## monoclinic HfO2, N_O-Ca_Hf, charge -2, spin 1/2, on the O site with 4 Hf at a mean 2.20 Å, about C1 symmetry, nucleus: O with 3 Hf at 2.04 to 2.17 Å, 2.77 Å from the atom with the most spin
DFT-HSE06 results
isotropic ¹⁷O hyperfine coupling a: -9.47 MHz
axial ¹⁷O hyperfine coupling b (A∥ = a + 2b): -5.59 MHz
quadrupole coupling eQVzz/h of ¹⁷O: -0.72 MHz
field-gradient asymmetry η: 0.53
net spin on the atom (in its Voronoi cell): 0.033 electrons
net s spin on the atom (in its PAW sphere): 0.001 electrons